ordered Hf0.5Ti0.5C (P4/mmm, No. 123) was studied in DFT (PBEsol), where its cell volume per atom equals 11.2 Å^3/atom.
Within DFT (PBEsol), Ti2SiGe (Pmmm) is found to have a lowest optical phonon frequency at Γ (imaginary shown as negative) of 90.67 cm^-1.
CrWO6 (P21, No. 4) was studied in DFT (PBE), where its calculated smallest direct gap equals 1.273 eV.
Within DFT (PBE), Li2PtOsO6 (R-3) (-3% biaxial strain in the (0001) plane) (remark: doubtful) is found to have a strain-induced change in total energy of 13.68 meV per atom.
HfZr3Se8 (P-3m1) was studied in optB86b-vdW (remark: doubtful: the gap is so narrow that the bands may be crossed or inverted), where its calculated energy gap equals 0.05 eV.
Within WC, TaBiSe4 (P-6m2, No. 187) (-0.75% biaxial strain in the (0001) plane) is found to have a near-Fermi-level density of states (DOS, window half-width ≈ 0.2 eV) of 0.743 states/eV per atom.
Zn2Cd2S3Se (P3m1, No. 156) was studied in DFT (PBEsol), where its cell volume per atom equals 22.6 Å^3/atom.
Within rev-vdW-DF2, Ni4PtSi5 (P4/mmm, No. 123) is found to have a cell volume per atom of 12.0 Å^3/atom.
VAsCl (Amm2, No. 38) (-4.5% biaxial strain in the (100) plane) was studied in vdW-DF (remark: doubtful), where its largest atomic spin magnetic moment equals 0.630 Bohr magnetons.
Within DFT (PBE), RuWO5 (I4mm) (at 1.5 GPa) is found to have a near-Fermi-level density of states (DOS, window half-width ≈ 0.2 eV) of 0.556 states/eV per atom, a near-EF spin polarization of -15.18 % and a largest atomic spin magnetic moment of 0.614 Bohr magnetons.
Within PET-MAD-S 1.6 (machine-learned potential), Cu7Al (R-3m) is found to have a cell volume per atom of 11.9 Å^3/atom.
ordered W0.5Mo1.5N (Imm2, No. 44) was studied in rSCAN (remark: doubtful: it includes the strain energy of another functional's geometry), where its total energy with respect to the Pmm2-ordered phase equals -5.066 meV per atom.
NbTaCN (P-6m2, No. 187) (+1% biaxial strain in the (0001) plane) was studied in DFT-LDA, where its near-Fermi-level density of states (DOS, window half-width ≈ 0.2 eV) equals 0.502 states/eV per atom.
Within PBE+D3(BJ), Al2PCl2Br (P2/m, No. 10) (+4.5% shear strain between [001] and [010]) is found to have a nearest-neighbor distance averaged over all atoms of 2.262 angstrom, a min. Cl–1NN distance of 2.118 angstrom and a longest Cl bond length in the first coordination shell of 2.298 angstrom.
Within r2SCAN meta-GGA, NaCl-type CsBr is found to have a ρ of 3.607 g/cm^3, a nearest-neighbor distance averaged over all atoms of 3.659 angstrom, an a of 7.318 angstrom and a mean Br-site bond distance (CN = 6) of 3.659 angstrom. Experimentally, it has a = 7.23 Å (β, rock-salt). Experimentally, CsBr (CsCl structure, Pm-3m) has a density of 4.456 g/cm³.
Within DFT (PBE), NiRuSi4 (P4/mmm, No. 123) (-1.5% biaxial strain in the (110) plane) is found to have a lattice strain Δd/d0 of the (110) planes of 2.309 %.
Within SevenNet-0 (machine-learned potential), HgMgNF (P3m1, No. 156) (remark: without LO-TO splitting) is found to have a maximum zone-center phonon frequency (no LO-TO splitting) of 545 cm^-1.
GaInNSb (Pmm2, No. 25) was studied in MACE-MPA-0 (machine-learned potential) (remark: doubtful: it relaxed to a cell whose proportions differ from the given one's by over 8%), where its compression modulus equals 57 GPa.
TiCdO2Cl2 (Pmm2, No. 25) was studied in DFT-LDA, where its calculated smallest direct gap equals 2.088 eV.
Within r²SCAN+D3(BJ), senarmontite (Sb2O3) is found to have a harmonic average of the effective mass of holes over crystal directions of 2.145 m₀.
Zr2CaSrO6 (P4/mmm, No. 123) was studied in HSE06@PBE, where its calculated energy gap equals 5.21 eV.
Within EAM (force field), Au2PdPt (P2/m, No. 10) (+1.5% uniaxial strain along [001]) is found to have a cell volume per atom of 15.9 Å^3/atom.
Sc2O3 (Fdd2) was studied in DFT (PBEsol), where its heat of formation equals -3.52 eV atom⁻¹. Experimentally, Sc2O3 (Ia-3) has a formation enthalpy of -1910.6 kJ/mol.
SnPbAs2 (R3m, No. 160) was studied in PBE+D3 (remark: doubtful: it includes the strain energy of another functional's geometry), where its heat of formation equals 0.06 eV atom⁻¹.